Calculated properties

## reduced-density amorphous InGaZnO4 (ρ = 5.53 g cm⁻³), In atom (bonded to 6 O; 2.72 Å from the defect) at interstitial H (charge +1; as a hydroxyl; nearest metals In at 2.7 Å, In at 2.7 Å, Ga at 2.9 Å, In at 3.6 Å and Ga at 4.0 Å)
r2SCAN meta-GGA results
remark: not checked against measurements; a learned potential made the glass; without the cell's charged background, about 0.2 eV higher per unit of positive charge; with the core hole its sign may differ
initial-state indium 1s core-electron binding energy minus its mean value in the film without defects: 0.51 eV
In 1s BE shift (initial state only, same atom, defective minus pristine): 0.04 eV